the nitrogen-on-oxygen substitutional defect in amorphous indium-gallium-zinc oxide (In:Ga:Zn molar ratio of 2:1:3) (at an O site originally bonded to Ga at 1.86 Å, Zn at 1.95 Å, Ga at 1.95 Å) was studied in DD-PBE0 (remark: a learned potential made the glass; not checked against measurements, and a related check on crystals missed; a single hole may be bound too weakly; one site in one model), where its effective U of the defect equals -0.61 eV. Within DD-PBE0, a molecule of O₂ occupying an interstice in an amorphous oxide of In and Zn in the atomic ratio 1:2 (at a site beside a void where it rests at charge 0 as a triplet O2 molecule, with O bonded to no metal, and O bonded to Zn at 2.34 Å, Zn at 2.44 Å) (remark: a learned potential made the glass; not checked against measurements, and a related check on crystals missed; one site in one model; includes a lasting rearrangement of the glass) is found to have an effective U of the defect of 0.43 eV. interstitial H in the Al₂O₃/Si(001) interface region (0.2 Å into the Si from interface 2, the lower (001) face of Si against Al2O3, bonded to 1 O at charge +1, bonded to 1 Si at charge -1) was studied in DFT (r2SCAN) (remark: one site in one model; not converged with the cell's size; its depth differs with its charge; the same calculation in HSE06 missed its lab check), where its Hubbard U of the defect level, U_eff, with q = 0 as the middle charge state equals -0.79 eV. Within hybrid DFT (HSE06), an O vacancy near the interface of amorphous HfO2 on amorphous Al2O3 (4.1 Å into the amorphous HfO2 from interface 2, at a site bonded to 3 Hf) (remark: one site in one model; a lower structure may be missing; this method missed its lab check) is found to have a Hubbard U of the defect level, U_eff, with q = +1 as the middle charge state of 0.03 eV. an O vacancy near the interface of amorphous ZrO2 on amorphous Al2O3 (2.0 Å into the amorphous Al2O3 from interface 2, at a site bonded to 3 Al + 1 Zr) was studied in HISS (remark: one site in one model; includes a wider rearrangement of the stack; not converged with the cell's size; a lower structure may be missing; the same calculation in HSE06 missed its lab check), where its Hubbard U of the defect level, U_eff, with q = +1 as the middle charge state equals -1.27 eV. the H interstitial near the SiO₂/Si(001) interface (model 2) (0.1 Å into the Si from interface 2, bonded to 2 Si at charge +1, bonded to 1 Si at charge -1) was studied in TASK (remark: one site in one model; includes a wider rearrangement of the stack; the same calculation in HSE06 missed its lab check), where its Hubbard U of the defect level, U_eff, with q = 0 as the middle charge state equals 0.37 eV. Within hybrid DFT (HSE06), a Ge vacancy (V_Ge) near the interface of a coherent Si₀.₇₅Ge₀.₂₅ film on Si(001) (0.7 Å into the Si0.75Ge0.25 from interface 1, at a site bonded to 4 Si) (remark: one site in one model; a nearby site is lower; a lower state of another sort isn't counted; this method missed its lab check) is found to have a Hubbard U of the defect level, U_eff, with q = +1 as the middle charge state of 0.00 eV. Within hybrid DFT (HSE06), nitrogen incorporated in place of oxygen in a low-density amorphous InGaZnO₄ network (mass density 4.75 g/cm³) (at an O site originally bonded to Ga at 1.83 Å, Zn at 2.00 Å, In at 2.06 Å) (remark: a learned potential made the glass; not checked against measurements, and a related check on crystals missed; a single hole may be bound too weakly; one site in one model) is found to have an effective U of the defect of 0.89 eV. Within hybrid DFT (HSE06), O at an interstitial site in amorphous In-Ga-Zn oxide (In:Ga:Zn = 4:2:3 at. ratio) (at a site where it rests at charge 0 as a peroxide ion, with O bonded to Ga at 1.96 Å, In at 2.19 Å, and O bonded to In at 2.09 Å, Zn at 2.19 Å, In at 2.64 Å) (remark: a learned potential made the glass; not checked against measurements, and a related check on crystals missed; a single hole may be bound too weakly; one site in one model; includes a lasting rearrangement of the glass) is found to have an effective U of the defect of -0.05 eV. N-doped amorphous Ga-Zn-O (one N_O, Ga:Zn = 5:1) (at an O site originally bonded to Ga at 1.84 Å, Ga at 1.92 Å, Ga at 1.96 Å) was studied in DD-PBE0 (remark: a learned potential made the glass; not checked against measurements, and a related check on crystals missed; a single hole may be bound too weakly; one site in one model), where its effective U of the defect equals 0.70 eV. Within DFT (r2SCAN), V_O near the interface of an amorphous Al₂O₃ layer on bixbyite In₂O₃(001) (7.3 Å into the bixbyite In2O3 from interface 1, at a site bonded to 4 In) (remark: one site in one model; not converged with the cell's size; the same calculation in HSE06 missed its lab check) is found to have a Hubbard U of the defect level, U_eff, with q = +1 as the middle charge state of 0.05 eV. Within HISS, interstitial H near the interfaces of HfO₂ over SiO₂ on Si(001) (0.2 Å into the amorphous SiO2 from interface 1, the upper (001) face of Si against SiO2, bonded to 2 Si at charge +1, bonded to 1 Si at charge -1) (remark: one site in one model; its depth differs with its charge; the same calculation in HSE06 missed its lab check) is found to have a Hubbard U of the defect level, U_eff, with q = 0 as the middle charge state of 0.06 eV. Within DD-PBE0, self-trapped holes (a peroxide at charge +2) in amorphous In-Ga-Zn oxide (In:Ga:Zn = 2:3:1) (on atoms within a few Å of an O site at the top of the valence band, originally bonded to Ga at 1.79 Å, In at 2.06 Å) (remark: a learned potential made the glass; not checked against measurements, and a related check on crystals missed; a single hole may be bound too weakly; one site in one model; includes a lasting rearrangement of the glass) is found to have an effective U of the defect of -0.93 eV. Within TASK, a Si dangling bond (backed by three N) near the interface of SiO2 on Si3N4 (model 2) (2.4 Å into the amorphous Si3N4 from interface 2) (remark: one site in one model; the same calculation in HSE06 missed its lab check) is found to have a Hubbard U of the defect level, U_eff, with q = 0 as the middle charge state of 1.71 eV. N-doped amorphous Ga-Zn-O (one N_O, Ga:Zn = 1:5) (at an O site originally bonded to Ga at 1.87 Å, Zn at 2.02 Å, Zn at 2.03 Å, Zn at 2.12 Å) was studied in DD-PBE0 (remark: a learned potential made the glass; not checked against measurements, and a related check on crystals missed; a single hole may be bound too weakly; one site in one model), where its effective U of the defect equals 0.29 eV. interstitial O in amorphous In-Ga-Zn oxide (In:Ga:Zn = 1:4:1) (at a site where it rests at charge 0 as a peroxide ion, with O bonded to In at 2.17 Å, In at 2.23 Å, and O bonded to Ga at 1.93 Å, Ga at 2.02 Å) was studied in HISS (remark: a learned potential made the glass; not checked against measurements, and a related check on crystals missed; a single hole may be bound too weakly; one site in one model), where its effective U of the defect equals -0.63 eV. Within hybrid DFT (HSE06), (O₂)_i in amorphous In–Ga–Zn–O (In:Ga:Zn = 4:1:1) (at a site beside a void where it rests at charge 0 as a triplet O2 molecule, with O bonded to no metal, and O bonded to In at 2.48 Å) (remark: a learned potential made the glass; not checked against measurements, and a related check on crystals missed; one site in one model; includes a lasting rearrangement of the glass) is found to have an effective U of the defect of 0.35 eV. a vacant Si site near the SiO₂/4H-SiC interface, SiO₂ on both polar faces (3.2 Å into the 4H-SiC from interface 1, the Si face, (0001), of 4H-SiC against SiO2, at a site bonded to 4 C) was studied in HISS (remark: one site in one model; the defect moves or rebonds away from this site; the same calculation in HSE06 missed its lab check), where its Hubbard U of the defect level, U_eff, with q = +1 as the middle charge state equals 1.41 eV, its Hubbard U of the defect level, U_eff, with q = 0 as the middle charge state equals -1.44 eV and its Hubbard U of the defect level, U_eff, with q = -1 as the middle charge state equals 1.33 eV. Within TASK, interstitial H in the Si₃N₄/Si(001) interface region (8.5 Å into the Si from interface 1, bonded to 2 Si at charge +1, bonded to 1 Si at charge -1) (remark: one site in one model; the same calculation in HSE06 missed its lab check) is found to have a Hubbard U of the defect level, U_eff, with q = 0 as the middle charge state of -0.10 eV. a peroxide O-O bond arising from self-trapping of holes (net charge +2) in amorphous In-Ga-Zn-O with [In]:[Ga]:[Zn] = 5:1:6 (on atoms within a few Å of an O site at the top of the valence band, originally bonded to Ga at 1.90 Å, Zn at 1.95 Å, Zn at 2.07 Å, In at 2.33 Å) was studied in HSE06 (relaxed in HSE06) (remark: a learned potential made the glass; not checked against measurements, and a related check on crystals missed; one site in one model), where its effective U of the defect equals -0.94 eV. Within DD-PBE0, a molecule of O₂ occupying an interstice in an amorphous oxide of In and Ga in the atomic ratio 1:2 (at a site beside a void where it rests at charge 0 as a triplet O2 molecule, with O bonded to no metal, and O bonded to no metal) (remark: a learned potential made the glass; not checked against measurements, and a related check on crystals missed; one site in one model) is found to have an effective U of the defect of 0.88 eV. Within DFT (r2SCAN), interstitial oxygen in amorphous indium zinc oxide (In:Zn = 5:1) (at a site where it rests at charge 0 as a peroxide ion, with O bonded to In at 2.13 Å, In at 2.21 Å, and O bonded to In at 2.14 Å, In at 2.33 Å, In at 2.63 Å) (remark: a learned potential made the glass; not checked against measurements, and a related check on crystals missed; a single hole may be bound too weakly; one site in one model) is found to have an effective U of the defect of -0.67 eV. Within DFT (r2SCAN), the nitrogen-on-oxygen substitutional defect in amorphous indium-gallium-zinc oxide (In:Ga:Zn molar ratio of 2:1:2) (at an O site originally bonded to Ga at 1.82 Å, Ga at 1.85 Å, Zn at 1.98 Å) (remark: a learned potential made the glass; not checked against measurements, and a related check on crystals missed; a single hole may be bound too weakly; one site in one model) is found to have an effective U of the defect of 0.45 eV. Within hybrid DFT (HSE06), a Si dangling bond (backed by three Si) near the interface of Hf0.5Zr0.5O2/SiO2 on Si(001) (0.7 Å into the Si from interface 4, the lower (001) face of Si against SiO2) (remark: one site in one model; this method failed its lab check) is found to have a Hubbard U of the defect level, U_eff, with q = 0 as the middle charge state of 0.86 eV. Within HSE06 (relaxed in HSE06), the nitrogen-on-oxygen substitutional defect in amorphous indium-gallium-zinc oxide (In:Ga:Zn molar ratio of 3:2:1) (at an O site originally bonded to Ga at 1.84 Å, In at 2.08 Å, In at 2.11 Å) (remark: a learned potential made the glass; not checked against measurements, and a related check on crystals missed; one site in one model) is found to have an effective U of the defect of 0.29 eV. Within hybrid DFT (HSE06), N on O's site in amorphous In-Ga-Zn oxide (In:Ga:Zn = 1:3:2) (at an O site originally bonded to Ga at 1.84 Å, Ga at 1.85 Å, Zn at 1.99 Å) (remark: a learned potential made the glass; not checked against measurements, and a related check on crystals missed; a single hole may be bound too weakly; one site in one model) is found to have an effective U of the defect of 0.22 eV. an O vacancy near the interface of the (001) face of monoclinic HfO₂ on amorphous SiO₂ (0.6 Å into the amorphous SiO2 from interface 1, at a site bonded to 1 Hf + 1 Si) was studied in hybrid DFT (HSE06) (remark: one site in one model; this method missed its lab check), where its Hubbard U of the defect level, U_eff, with q = +1 as the middle charge state equals -1.48 eV, its Hubbard U of the defect level, U_eff, with q = 0 as the middle charge state equals 2.15 eV and its Hubbard U of the defect level, U_eff, with q = -1 as the middle charge state equals 0.40 eV. the peroxide state of self-trapped holes (charge +2) in amorphous In-Ga oxide with cation ratio In:Ga = 1:5 (on atoms within a few Å of an O site at the top of the valence band, originally bonded to Ga at 1.77 Å, Ga at 1.79 Å) was studied in DD-PBE0 (remark: a learned potential made the glass; not checked against measurements, and a related check on crystals missed; a single hole may be bound too weakly; one site in one model), where its effective U of the defect equals -0.14 eV. Within hybrid DFT (HSE06), V_O defect in the interface region of a-Al₂O₃ on a-SiO₂ (2.6 Å into the amorphous Al2O3 from interface 1, at a site bonded to 3 Al) (remark: one site in one model; this method missed its lab check) is found to have a Hubbard U of the defect level, U_eff, with q = 0 as the middle charge state of 2.10 eV. Within HISS, a molecule of O₂ occupying an interstice in an amorphous oxide of In and Zn in the atomic ratio 1:5 (mean over sites beside voids) (remark: a learned potential made the glass; not checked against measurements, and a related check on crystals missed; the sites that gave a value needn't be typical) is found to have an effective U of the defect of 0.77 eV. Within DFT (r2SCAN), an interstitial O atom near the interface of Al₂O₃ with GaN(0001) (3.1 Å into the amorphous Al2O3 from interface 1, the Ga face, (0001), of GaN against Al2O3, bonded to 2 Al + 1 O at charge 0, bonded to 3 Al at charge -2) (remark: one site in one model; the same calculation in HSE06 missed its lab check) is found to have a Hubbard U of the defect level, U_eff, with q = -1 as the middle charge state of -0.08 eV. Within TASK, H_i near the a-HfO₂/a-InGaZnO₄ interface (0.3 Å into the amorphous HfO2 from interface 1, bonded to 1 O at charge +1, bonded to 1 In + 1 Zn at charge -1) (remark: one site in one model; its depth differs with its charge; the same calculation in HSE06 missed its lab check) is found to have a Hubbard U of the defect level, U_eff, with q = 0 as the middle charge state of -5.35 eV.